Calculated properties

Reacted TaCl5 (split into Cl3Ta (on Ni and Si) and 2 × Cl (on Si)) on clean NiSi(010) (Pnma setting, b the shortest axis) (θ = 0.89 nm⁻²) was studied in r²SCAN on r²SCAN+rVV10 geometries (remark: the thin slab distorts; the surface is metastable, as it has a lower form; other products may be lower), where its work function with the adsorbate present equals 4.87 eV.
Intact adsorbed AlCl3 on bare NiAl(110) (coverage 1.08 per nm²) was studied in r²SCAN on r²SCAN+rVV10 geometries, where its work function with the adsorbate present equals 5.42 eV.
Within r²SCAN on r²SCAN+rVV10 geometries, intact adsorbed EtOH on bare CoSi2(111), ending in a Si-Co-Si trilayer (coverage 0.91 per nm²) is found to have a work function with the adsorbate present of 4.06 eV.
Within r²SCAN on r²SCAN+rVV10 geometries, reacted SiH2I2 (split into SiH2 (on O) and 2 × I (on Mo)) on Mo(110) slab with a p(2×1) array of O adatoms in threefold-coordinated hollows (½ monolayer) (θ = 0.89 nm⁻²) (remark: other products may be lower) is found to have a work function with the adsorbate present of 4.43 eV.
Reacted N2O (split into N2 (on Ru) and O (on Ru)) on bare Ru(0001) surface (θ = 0.99 nm⁻²) was studied in r²SCAN on r²SCAN+rVV10 geometries (remark: other products may be lower), where its work function with the adsorbate present equals 5.13 eV.
Within r²SCAN on r²SCAN+rVV10 geometries, reacted HF (split into F (on Ta) and H (on Ta)) on bare cubic TaN(100), distorted (coverage 0.65 per nm²) (remark: the thin slab distorts; the surface is metastable, as it has a lower form; other products may be lower) is found to have a work function with the adsorbate present of 3.76 eV.
Within r²SCAN on r²SCAN+rVV10 geometries, reacted GaMe3 (split into CH3Ga (on Ir) and 2 × CH3 (on Ir)) on bare Ir(111) (coverage 0.98 per nm²) (remark: other products may be lower) is found to have a work function with the adsorbate present of 4.79 eV.
Intact adsorbed BuSH on clean C54-TiSi2(001) slab (θ = 0.64 nm⁻²) was studied in r²SCAN on r²SCAN+rVV10 geometries (remark: the thin slab distorts; the surface is metastable, as it has a lower form), where its work function with the adsorbate present equals 3.17 eV.
Within r²SCAN on r²SCAN+rVV10 geometries, reacted COS (split into CO (on Rh) and S (on Rh)) on bare Rh(111) surface (θ = 1.01 nm⁻²) (remark: other products may be lower) is found to have a work function with the adsorbate present of 5.56 eV.
Reacted MeSO3H (split into CH3O2S (on Ti) and OH (on Ti)) on clean TiN(100) (θ = 0.86 nm⁻²) was studied in r²SCAN on r²SCAN+rVV10 geometries (remark: other products may be lower), where its work function with the adsorbate present equals 3.12 eV.
Within r²SCAN on r²SCAN+rVV10 geometries, reacted MeSO3H (split into CH3O2S (on W) and OH (on W)) on bare W(110) surface (θ = 0.88 nm⁻²) (remark: other products may be lower) is found to have a work function with the adsorbate present of 4.13 eV.
Intact adsorbed SnCl4 on clean RuAl(110) (θ = 1.00 nm⁻²) was studied in r²SCAN on r²SCAN+rVV10 geometries (remark: partly dissociated, with a bond stretched by over 18%; at best metastable, as a reacted form is lower), where its work function with the adsorbate present equals 5.74 eV.